We ran r2SCAN on TiIn (space group P4/mmm, no. 123) and found that its formation enthalpy is -0.25 eV/atom.
When TaWS2Se2 (space group P-6m2) is calculated with PBE+D3(BJ), the formation enthalpy is -0.87 eV/atom.
When Hf2AgIn (space group P4mm, no. 99) is calculated with PBE (remark: doubtful: it includes the strain energy of another functional's geometry), the formation enthalpy is -0.06 eV/atom.
When Ga5N2P2As (space group I-4m2) is calculated with MACE-MPA-0 (machine-learned potential), the formation enthalpy is -0.23 eV/atom.
We ran MACE-MPA-0 (machine-learned potential) on SrAl2HfO6 (space group Imm2, no. 44) and found that its formation enthalpy is -3.20 eV/atom.
We ran LAK on SiO2 (space group I4/mmm) (remark: doubtful: it includes the strain energy of another functional's geometry) and found that its formation enthalpy is -3.04 eV/atom. When SiO2 (cristobalite) is measured, the formation enthalpy is -909.5 kJ/mol (298 K, marked uncertain).
When B20 RuGe (space group P213) is calculated with LDA, the formation enthalpy is -0.31 eV/atom.
We ran PBE on TaNb3N4 (space group R-3m, no. 166) (remark: doubtful: it includes the strain energy of another functional's geometry) and found that its formation enthalpy is -1.03 eV/atom.
We ran PBE on Fe3Sn (space group Fm-3m) and found that its formation enthalpy is 0.08 eV/atom.
We ran PBE on InAg3O2 (space group Cmme, no. 67) and found that its formation enthalpy is -0.20 eV/atom.
We ran r2SCAN on LaYTa2O8 (space group C2, no. 5) and found that its formation enthalpy is -3.53 eV/atom.
We ran revTPSS on BaSr7Zn4S12 (space group Pm, no. 6) (remark: doubtful: it includes the strain energy of another functional's geometry) and found that its formation enthalpy is -1.74 eV/atom.